PET-OMAD-S (machine-learned potential) run on AgBiSTe [R3m] finished: volume = 24 Å³/atom